When N on O's site next to P on Si's site in HfSiO4 [I41/amd] (charge +1, spin 1/2, about Cs symmetry, nucleus: P with 3 O at 1.54 Å and 1 N at 1.63 Å, part of the defect, 1.63 Å from the atom with the most spin) is calculated with HSE (remark: the isotropic part lacks core polarization), the ³¹P isotropic hyperfine interaction a_iso is -88.2 MHz and the ³¹P anisotropic hyperfine coupling constant b (A∥ = a + 2b) is -2.19 MHz.